First-principles data

Crystal  Symmetry  Case  Method  Remark  Result  experimental value
InGaAlP3  Pm, No. 6  Sb at the Ga position (Sb_Ga) (site 1 of 2), 1 out of 4  HSE06 hybrid DFT  doubtful: it includes the strain energy of another functional's geometry  substitution energy E_sub 2.99 eV  -
SrLaCoH6  F-43m  -  PET-OMat-S (machine-learned potential)  -  incompressibility 62 GPa  -
ZrIrPtZn  I-4m2, No. 119  -  r2SCAN meta-GGA  -  DOS within ~0.4 eV of EF 0.294 states/eV per atom  -
Sr2AgGe2  C2/m, No. 12  (001) surface plane, 9.8 Å thin film  r²SCAN+D3(BJ)  -  surface energy 1.12 J m-2  -
PtAl3  Pnma, No. 62  (110) surface plane, 7.6 Å thin film  DFT (PBEsol)  -  DOS within ~0.2 eV of EF 0.392 states/eV per atom  -
dithallium tritelluride  C2/c, No. 15  (010) surface plane, 9.7 Å thin film  HSE06 hybrid DFT  -  conduction band minimum below the vacuum level 3.69 eV  -
Ga2B4As3Sb3  P3m1, No. 156  neutral Ga vacancy (V_Ga) (next to 3 As and 1 Sb), 36-atom cell, μi = μi(pure element)  DFT (PBEsol)  doubtful  formation energy 1.37 eV  -
MgAg3In3  -  (0001) film, about 11 Å thick (on the ordered crystal's own axes), with Tl for the outermost In  TM  doubtful  electron work function 3.87 eV  -
TiPd2Zn  I4/mmm, No. 139  -  r²SCAN+D3(BJ)  doubtful: the average over energy may be far from the value at the Fermi level itself, and can even change the other way  DOS within ~0.4 eV of EF 0.701 states/eV per atom  -
CrAl7  Fm-3m  neutral Al-on-Cr antisite, 32-atom cell, Al-rich  rev-vdW-DF2  doubtful: it includes the strain energy of another functional's geometry  formation energy -0.06 eV  -
Ti4TaW13  P3m1, No. 156  closely spaced impurity pair  r2SCAN meta-GGA  -  lattice constant a 8.984 Å; unit-cell edge length c 8.207 Å; closest separation of the Ta atom pair 2.738 Å  -
diiron trioxide  R-3c, No. 167  -  BEEF-vdW  doubtful: the run may have ended in a false, metastable or unconverged electronic or spin state  theoretical energy band gap 0.00 eV  band gap = 2.2 eV (α, pure)
Fe5Co4Ni  P4/m, No. 83  -  HSEsol  -  theoretical energy band gap 0.00 eV  -
MgSc2In  Fm-3m, No. 225  -  optB86b-vdW  -  DOS within ~0.4 eV of EF 0.808 states/eV per atom  -
RbAu2PSe4  I222  -  PET-OMAD-S (machine-learned potential)  -  formation energy -0.31 eV atom⁻¹  -
TaNb11  Immm, No. 71  (001) surface plane, 9.8 Å thin film  vdW-DF2  doubtful: it includes the strain energy of another functional's geometry  surface energy 2.05 J m-2  -
ZrV7C4S4  C2/m  close pair  OFR2  doubtful: it includes the strain energy of another functional's geometry  E(pair) − E(isolated defects) -0.152 eV  -
Rh2Ni3  Immm, No. 71  (001) surface plane, 19.2 Å thin film  r²SCAN+rVV10  -  electron work function 4.68 eV  -
LuYO4  Cm, No. 8  (010) surface plane, 3.6 Å thin film  TM  doubtful: the run may have ended in a false, metastable or unconverged electronic or spin state  conduction band minimum below the vacuum level 2.49 eV  -
AuAg3  I4/mmm  -  r²SCAN+SOC  doubtful  DOS within ~0.4 eV of EF 0.261 states/eV per atom  -
Cs2AsF5  I4mm, No. 107  (100) surface plane, 16.5 Å thin film  HSE06 hybrid DFT  -  theoretical energy band gap 5.83 eV  -
ZrSnPtSeS5  Cm, No. 8  -  r²SCAN+rVV10  -  me* 0.89 m0  -
Ru2PtNiAl4  P4/mmm, No. 123  -  HSE12  -  theoretical energy band gap 0.00 eV  -
MgCu2Se2  R-3m, No. 166  (10-11) surface plane, 10.0 Å thin film  r2SCAN meta-GGA  -  surface energy 0.48 J m-2  -